Simulation summary

[r²SCAN+D3(BJ)] LuHBrI (P-3m1), P-3m1 order with 15% unlike pairs: total energy minus that of the P-3m1 configuration in which 10% of pairs are unlike = 0.657 meV atom⁻¹